Simulation summary

1. Ti3B8O6N8 (P-1): r2SCAN density 2.94 g/cm³, energy above competing phases 70 meV/atom, cohesive energy 6.75 eV/atom